* perovskite SrTiO3 with 1 Zn for Ti and 1 O vacancy in 8 formula units, lowest arrangement found, stress-free, space group P1: DD-PBE0 on r2SCAN+rVV10 geometries (remark: not checked against measurements; its symmetry isn't settled) calculated energy band gap 3.0 eV